DFT results

Crystal	Symmetry	System	Functional	Remark	Result
In₃Ge	Fm3̄m, no. 225	-	RPBE	doubtful	density of states within about 0.2 eV of the Fermi level 0.399 states/eV per atom
LaScN2	P4/mmm	on the lattice of LaLuN2	LDA	doubtful	density of states within about 0.2 eV of the Fermi level 0.138 states/eV per atom
PbZnTe₂	R3̄m, no. 166	at the lattice parameters of PbCdTe₂	GGA-PBE	-	density of states within about 0.2 eV of the Fermi level 0.194 states/eV per atom; mean Fermi velocity 5.202 10⁵ m/s
TaSi4C3Ge2	R3m	-	optB88-vdW	-	density of states within about 0.2 eV of the Fermi level 0.322 states/eV per atom